First-principles data

PET-OMat-S (machine-learned potential) run on B2NP(11-20) surface (R3m), 4.3 Å thick film finished: surface energy = 0.87 J/m^2